Q: What does PBEsol give for tetragonal PbSi2 (No. 139)?
A: The cell volume per atom is 20.5 Å^3/atom.